Calculated properties

crystal; space group; theory; result
Ag15AuIn4; #123; DFT-r2SCAN; "d_NN(Ag–Ag) 2.90 Å; first-neighbor distance r(Ag–Au) 2.90 Å; first-neighbor distance r(Ag–In) 2.94 Å"
La6RuAu5; #71; DFT-r2SCAN; "first-neighbor distance r(La–Ru) 3.07 Å; first-neighbor distance r(La–Au) 3.17 Å"
MgIn4; #87; DFT-r2SCAN; "d_NN(In–In) 3.20 Å; first-neighbor distance r(Mg–In) 3.25 Å"
Sr3ZnPtO6; R-3c; DFT-r2SCAN; "first-neighbor distance r(Pt–O) 2.03 Å; first-neighbor distance r(Zn–O) 2.19 Å; first-neighbor distance r(Sr–O) 2.47 Å"